Calculated properties

Calculations on a C–W defect pair (C_O–W_Hf) in ZrHfO4 (space group Pc) (polar orthorhombic phase, Hf and Zr in alternate (001) planes, charge -1, spin 1/2, on the O site with 1 Hf and 2 Zr at a mean 2.11 Å, about C1 symmetry, nucleus: Zr with 6 O at 2.10 to 2.28 Å and 1 C at 2.15 Å, 3.53 Å from the atom with the most spin) with DD-PBE0 on HSE06 geometries (remark: hardly checked against measurements for such a metal; the isotropic part is numerically unsure by about 3 MHz; the isotropic part lacks core polarization) yield a ⁹¹Zr isotropic hyperfine coupling constant of 7.57 MHz.